Q: What does r2SCAN give for LaCo3Ga4 [P4/mmm]?
A: The ρ is 7.51 g/cm³, the energy above the convex hull of competing phases is 189 meV per atom, the cohesive energy per atom is 3.90 eV per atom and the density of states at the Fermi energy is 0.52 per eV per atom.

Task: estimate the r2SCAN result for AuTaS3 [Cmcm].
Answer: ρ 8.47 g/cm³, energy above the convex hull of competing phases 42 meV per atom and cohesive energy per atom 4.78 eV per atom

Q: What does r2SCAN+U+rVV10 give for LiCuO2 [P-1] (ISPIN = 1)?
A: The ρ is 4.50 g/cm³.

Q: What does r2SCAN give for RbAlTh2Ti2O10 [P2_1/c]?
A: The ρ is 6.43 g/cm³, the energy above the convex hull of competing phases is 67 meV per atom and the cohesive energy per atom is 6.86 eV per atom.

Task: estimate the r2SCAN result for Pr23Mg4Pt7 [P6_3mc].
Answer: ρ 7.48 g/cm³, energy above the convex hull of competing phases -5 meV per atom and density of states at the Fermi energy 0.89 per eV per atom

Task: estimate the r2SCAN result for MnPd5Hg2 [C2/m].
Answer: ρ 12.63 g/cm³, energy above the convex hull of competing phases 23 meV per atom, cohesive energy per atom 3.36 eV per atom and density of states at the Fermi energy 0.36 per eV per atom

Q: What does r2SCAN give for PbMg8Hf7F48 [Fm-3m]?
A: The ρ is 4.23 g/cm³, the energy above the convex hull of competing phases is 4 meV per atom and the cohesive energy per atom is 5.45 eV per atom.

Task: estimate the r2SCAN result for Hf4GaPb2N2 [P-6m2].
Answer: ρ 11.88 g/cm³, energy above the convex hull of competing phases 100 meV per atom, cohesive energy per atom 5.79 eV per atom and density of states at the Fermi energy 0.37 per eV per atom

Task: estimate the r2SCAN+rVV10 result for AgAlS2 [Pna2_1] (ISPIN = 1).
Answer: ρ 3.93 g/cm³ and cohesive energy per atom 4.16 eV per atom
When AgAlS2 (chalcopyrite, I-42d) is measured, the density is 3.94 g/cm³.

Task: estimate the r2SCAN result for SrPt2Si [P6_3/mmc].
Answer: ρ 9.92 g/cm³, cohesive energy per atom 5.36 eV per atom and density of states at the Fermi energy 0.411 per eV per atom

Q: What does r2SCAN give for Ag8Sb6O19 [I23]?
A: The ρ is 7.50 g/cm³, the cohesive energy per atom is 3.83 eV per atom and the density of states at the Fermi energy is 0.029 per eV per atom.

Task: estimate the r2SCAN result for CuInPb2 [P4/nmm].
Answer: ρ 9.85 g/cm³, energy above the convex hull of competing phases 95 meV per atom, cohesive energy per atom 2.92 eV per atom and density of states at the Fermi energy 0.44 per eV per atom

Task: estimate the r2SCAN result for Zr2Fe2GeSi [P-6].
Answer: ρ 6.95 g/cm³, energy above the convex hull of competing phases 23 meV per atom, cohesive energy per atom 5.51 eV per atom and density of states at the Fermi energy 0.39 per eV per atom

Q: What does r2SCAN give for gamma′-NbCo3?
A: The ρ is 9.43 g/cm³, the cohesive energy per atom is 5.16 eV per atom and the density of states at the Fermi energy is 0.672 per eV per atom.

Q: What does r2SCAN give for CaCoP [Pnma]?
A: The ρ is 3.94 g/cm³, the energy above the convex hull of competing phases is 143 meV per atom, the cohesive energy per atom is 4.17 eV per atom and the density of states at the Fermi energy is 0.22 per eV per atom.

Task: estimate the r2SCAN+rVV10 result for La3Ni2B2N3 [I4/mmm].
Answer: ρ 7.11 g/cm³, energy above the convex hull of competing phases 7 meV per atom, cohesive energy per atom 6.12 eV per atom and density of states at the Fermi energy 0.35 per eV per atom
Measurements on it find a density of 6.942 g/cm³ (tetragonal, calculated from X-ray cell).

Q: What does r2SCAN+rVV10 give for ThSe2 [Pnma]?
A: The ρ is 8.48 g/cm³ and the cohesive energy per atom is 5.96 eV per atom.
In the lab, ThSe2 (Pnma) shows a density of 8.5 g/cm³.

Task: estimate the r2SCAN result for Th3Ge5 [P-62m].
Answer: ρ 9.42 g/cm³, energy above the convex hull of competing phases 56 meV per atom, cohesive energy per atom 5.33 eV per atom and density of states at the Fermi energy 0.61 per eV per atom

Task: estimate the r2SCAN result for InSi24As8 [P-3m1].
Answer: ρ 3.02 g/cm³, energy above the convex hull of competing phases 66 meV per atom, cohesive energy per atom 4.17 eV per atom and density of states at the Fermi energy 0.17 per eV per atom

Task: estimate the r2SCAN result for Y2Ni3Ga [P6_3/mmc].
Answer: ρ 7.33 g/cm³, energy above the convex hull of competing phases 34 meV per atom, cohesive energy per atom 4.66 eV per atom and density of states at the Fermi energy 0.69 per eV per atom

Q: What does r2SCAN+rVV10 give for Ge5NbOF15 [P1]?
A: The ρ is 4.16 g/cm³, the energy above the convex hull of competing phases is 4 meV per atom and the cohesive energy per atom is 4.53 eV per atom.

Task: estimate the r2SCAN+rVV10 result for CsPt2Se3 [R-3m].
Answer: ρ 7.55 g/cm³, energy above the convex hull of competing phases -33 meV per atom and cohesive energy per atom 4.28 eV per atom

Task: estimate the r2SCAN result for Lu2NiGe6 [C2/m].
Answer: ρ 8.55 g/cm³, energy above the convex hull of competing phases -24 meV per atom, cohesive energy per atom 4.57 eV per atom and density of states at the Fermi energy 0.22 per eV per atom

Q: What does r2SCAN give for Ba3PbBi4O12 [P1]?
A: The ρ is 8.16 g/cm³, the energy above the convex hull of competing phases is 36 meV per atom and the cohesive energy per atom is 4.37 eV per atom.